DFT results

(100)-oriented tetragonal Cs4Cl3Br surface (I4/mmm), d_slab = 10.5 Å
functional: PBEsol+D3
electron affinity: 1.24 eV

(100)-oriented tetragonal CaAgAsO4 surface (I-4), d_slab = 13.9 Å
functional: DFT-r2SCAN
electron affinity: 3.87 eV